{"compound": "rhombohedral KLiNb2O6", "space_group": "R3", "method": "PBEsol", "remark": "doubtful", "hole mass (harmonic mean over directions) [m_e]": 2.349}
{"compound": "tetragonal ZnV2O4", "system": "Ru_V, sublattice concentration 1/8", "method": "LDA", "density of states within about 0.4 eV of the Fermi level [states/eV per atom]": 0.640, "spin polarisation near the Fermi level [%]": 8.23, "net spin moment of the cell [μB]": 1.383, "largest spin moment on one atom [μB]": 1.616}
{"compound": "rhombohedral In2Ga5As6Sb", "space_group": "R3m", "system": "Ga_In⁰ (next to 4 As), 42-site supercell, all Δμ = 0 relative to the elemental phases", "method": "r2SCAN+D4", "remark": "doubtful: it includes the strain energy of another functional's geometry", "formation energy [eV]": -0.20}
{"compound": "monoclinic Au5Zn2(001) slab", "space_group": "C2/c", "system": "t_film = 11.0 Å", "method": "HSE06", "calculated band gap [eV]": 0.00}
{"compound": "orthorhombic Ba2Sr3Pd(100) slab", "space_group": "Immm", "system": "t_film = 8.8 Å", "method": "PBEsol", "density of states within about 0.2 eV of the Fermi level [states/eV per atom]": 1.077}
{"compound": "trigonal TiCrN2", "space_group": "P-3m1", "system": "Sn_Cr (site 1 of 2), sublattice concentration 1/12", "method": "r2SCAN", "remark": "not the ground state", "density of states within about 0.4 eV of the Fermi level [states/eV per atom]": 0.278, "spin polarisation near the Fermi level [%]": -7.98, "net spin moment of the cell [μB]": 28.95, "largest spin moment on one atom [μB]": 2.634}
{"compound": "monoclinic SnWMoS6", "space_group": "Cm", "method": "GLLB-SC", "remark": "doubtful", "hole mass (harmonic mean over directions) [m_e]": 1.435}
{"compound": "CsRbPdH4", "space_group": "I-4m2", "method": "HSE06", "volume [Å³ per atom]": 23.7}
{"compound": "tetragonal HfGeO4 (hafnium germanate)", "space_group": "I4_1/a", "system": "As_O, sublattice concentration 1/16", "method": "DSH", "calculated gap between filled and empty levels [eV]": 1.985, "net spin moment of the cell [μB]": 1, "largest spin moment on one atom [μB]": 0.235}
{"compound": "orthorhombic Ca2Ni3GaSi4", "space_group": "C222", "system": "Pd_Ni (4-fold site), sublattice concentration 1/9", "method": "r2SCAN", "lattice constant a [Å]": 5.636, "lattice constant b [Å]": 5.628, "lattice constant c [Å]": 9.894, "mean distance from the doped site to its 4 nearest neighbours [Å]": 2.562, "change in volume per atom [%]": 1.165}
{"compound": "monoclinic HfVS2Se2", "space_group": "Pm", "system": "freestanding sheet, 1L", "method": "r2SCAN", "density of states within about 0.2 eV of the Fermi level [states/eV per atom]": 0.265, "spin polarisation near the Fermi level [%]": 65.89, "largest spin moment on one atom [μB]": 1.341}
{"compound": "Zr2PtGe", "system": "(010)-oriented film, approximately 8 Å thick, indexed in the ordered unit cell, with Ag on the outermost Pt sites", "method": "r2SCAN", "density of states within about 0.2 eV of the Fermi level [states/eV per atom]": 0.902}
{"compound": "monoclinic PbTi3O7", "space_group": "P2_1/m", "system": "Sb_Pb, sublattice concentration 1/4", "method": "GFN1-xTB (tight binding)", "calculated widest gap near the Fermi level [eV]": 1.751, "calculated gap between filled and empty levels [eV]": 0.000}
{"compound": "tetragonal CaLa4Ag5(110) slab", "space_group": "P4/mmm", "system": "t_film = 10.5 Å", "method": "HISS", "calculated band gap [eV]": 0.00}
{"compound": "hexagonal Ca5Mg", "space_group": "P-62m", "method": "r2SCAN+D3(BJ)-ATM", "density of states within about 0.4 eV of the Fermi level [states/eV per atom]": 1.040}
{"compound": "RuGa2", "space_group": "Fddd", "system": "(001) surface, 8.7 Å film", "method": "r2SCAN+D3(BJ)-ATM", "work function [eV]": 4.40}